First-principles data

At the ωB97X-D3(BJ) level, ligand exchange between YCl<sub>3</sub> and SiH<sub>3</sub>N(CH<sub>3</sub>)<sub>2</sub> to give Y(N(CH<sub>3</sub>)<sub>2</sub>)Cl<sub>2</sub> and SiH<sub>3</sub>Cl in the gas phase shows a newly formed Y–N bond distance in product 1 of 2.09 angstrom, a Mayer bond order of the first product's new yttrium–nitrogen bond of 1.00, an Y Hirshfeld charge (first product) of 0.85 e, a Si-Cl bond length in the second product (bond formed by the reaction) of 2.05 angstrom, a Si–Cl Mayer bond order in the second product (new bond) of 1.13 and a Hirshfeld atomic charge of Si in the second reaction product of 0.34 e.